DFT results

Compound  Symmetry  Functional  Result
Al2Te5  C2/m  r2SCAN+rVV10  DOS effective mass of electrons mde 0.61 m_e; electron effective mass in the lightest direction 0.29 m_e; effective electron mass mn* in the direction of largest mass 2.00 m_e; energy separation to the next conduction band at the CBM 0.55 eV; hole density-of-states effective mass 1.28 m_e; minimum eigenvalue of the hole effective-mass tensor 0.27 m_e
Rb2HfI6  No. 128  r2SCAN+rVV10  DOS effective mass of electrons mde 4.55 m_e; electron effective mass in the lightest direction 0.87 m_e; effective electron mass mn* in the direction of largest mass 1.95 m_e; energy separation to the next conduction band at the CBM 0.00 eV; hole density-of-states effective mass 3.04 m_e; minimum eigenvalue of the hole effective-mass tensor 0.94 m_e
Ag3I2Cl  No. 160  r2SCAN+D4  DOS effective mass of electrons mde 0.24 m_e; smallest splitting between the lowest and next conduction bands near the conduction band minimum 2.14 eV; electron effective mass in the lightest direction 0.22 m_e; effective electron mass mn* in the direction of largest mass 0.27 m_e; energy separation to the next conduction band at the CBM 2.33 eV; hole density-of-states effective mass 4.08 m_e
BeSi2CN2  No. 8  r²SCAN  DOS effective mass of electrons mde 0.37 m_e; electron effective mass in the lightest direction 0.27 m_e; effective electron mass mn* in the direction of largest mass 0.62 m_e; energy separation to the next conduction band at the CBM 4.26 eV; hole density-of-states effective mass 1.43 m_e; minimum eigenvalue of the hole effective-mass tensor 0.28 m_e